Calculated properties

PET-OMat-S (machine-learned potential) gives NiPtFe$_{3}$ (P4mm) (+2.4% uniaxial strain along [001]) a strain-induced change in total energy of 1.777 meV/atom and an axial stress under uniaxial loading (tensile positive) of 1.651 GPa. PBEsol gives Sn$_{6}$AgCuAu$_{4}$ (P3m1) (+1.5% uniaxial strain along [0001], other dimensions held) (remark: doubtful) a strain-induced change in total energy of 2.443 meV/atom. PET-OMAD-S+D3(BJ) (machine-learned potential) predicts that wurtzite indium monoantimonide (P6$_{3}$mc) (-1% biaxial strain in the (0001) plane) has a strain-induced change in total energy of 1.742 meV/atom and an average in-plane stress (σ$_{xx}$ + σ$_{yy}$)/2 (tensile > 0) of -0.859 GPa. SevenNet-0 (machine-learned potential) predicts that ZnSmSi (P4/nmm) (-1.5% uniaxial strain along [100]) has a strain-induced change in total energy of 0.720 meV/atom and an axial stress under uniaxial loading (tensile positive) of -0.761 GPa.